We ran DFT (LDA) on Al3 Ir1 (No. 166) (remark: doubtful) and found that its mean Fermi speed is 6.335 10⁵ m/s.
We ran DFT-PBEsol on an atomically thin sheet of iron(II) iodide (No. 164) (number of layers: 1) and found that its average DOS within approximately ±0.2 eV of the Fermi level is 1.445 states/eV per atom, its spin polarization around the Fermi energy is -100 % and its largest on-site spin moment is 3.280 Bohr magnetons.
When copper gallium sulfide(11-20) (No. 156) (5.6-Å-thick slab) is calculated with DFT-PBEsol, the separation of the film's two opposite outermost atomic planes is 4.337 Å.
When lonsdaleite-type tin(10-10) (H-terminated 11.9 Å slab) is calculated with DFT-PBEsol, the surface formation energy with respect to the bulk and H2 molecules is 0.411 J/m2.
When a neutral W monovacancy in S4 V1 W1 (No. 187) (24 atoms/cell) is calculated with DFT (r2SCAN), the average DOS within approximately ±0.4 eV of the Fermi level is 0.392 states/eV per atom, the spin polarization around the Fermi energy is -8.83 %, the total spin moment ms of the cell is 4.871 Bohr magnetons and the largest on-site spin moment is 0.860 Bohr magnetons.
When Ag1 Au11 In2 Sn2 (No. 139) is calculated with PET-MAD-S 1.6 (machine-learned potential), the maximum phonon frequency at Γ (simulation cell) is 139.7 cm⁻¹.
When 1T-tantalum disulfide is calculated with DFT (LDA), the average DOS within approximately ±0.2 eV of the Fermi level is 0.470 states/eV per atom and the mean Fermi speed is 5.554 10⁵ m/s.
When neutral O at an interstitial site in β-zirconium monosilicide (No. 63) (24 atoms/cell) is calculated with DFT (LDA), the average DOS within approximately ±0.4 eV of the Fermi level is 0.362 states/eV per atom.